Calculated properties

calcium iron copper oxide Ca2FeCuO4 (space group Cmmm, No. 65)
functional: GGA-PBEsol
magnetic moment: 0.39 μB per atom

Zn2ScPN4 (space group I-4, No. 82), on the lattice of Zn2GaPN4
functional: v2-sregTM
computed band gap: 2.14 eV

aluminum fluoride Al2F3 (space group C2/m, No. 12), on the lattice of In2F3
functional: HSE
computed minimum direct band gap: 1.690 eV
median photon energy of the optical transitions: 2.022 eV

LaBi2 (space group Cmcm)
functional: SevenNet-l3i5 (machine-learned potential)
atomic volume: 32.6 Å3/atom

lithium tin chloride LiSn2Cl5 (space group P1, No. 1), +2% biaxial strain in the (001) plane
functional: HSE
computed minimum direct band gap: 3.370 eV

manganese nickel antimonide MnNi2Sb (space group P4/mmm, No. 123)
functional: PBEsol+DMFT
long-time d-shell moment in the paramagnet (maximum over sites): 3.392 μB
instantaneous d-shell moment (maximum over sites): 3.562 μB

VZr3S7Se (space group P3m1)
functional: rVV10
enthalpy of formation: -1.42 eV per atom

tantalum titanium oxide TaTi3O8 (space group R-3, No. 148)
functional: MACE-MPA-0 (machine-learned potential)
lowest zone-centre optic mode frequency (negative when imaginary): -153.2 cm^-1

intermetallic Ag2Ni5 (space group I4/mmm, No. 139)
functional: PET-OMat-S (machine-learned potential)
atomic volume: 12.7 Å3/atom

intermetallic Hf2MnAu9 (space group P4/mmm, No. 123)
functional: DFT-LDA
computed band gap: 0.00 eV

magnesium copper nickel oxide Mg5CuNi2O8 (space group P4/mmm, No. 123)
functional: GGA-PBEsol
remark: doubtful; without LO-TO splitting
ω_max(Γ): 525 cm^-1

ordered SrPd2As1.5Sb0.5 (space group P-4m2, No. 115)
functional: N12
density of states N(E) averaged over approximately EF ± 0.2 eV: 0.516 states/eV per atom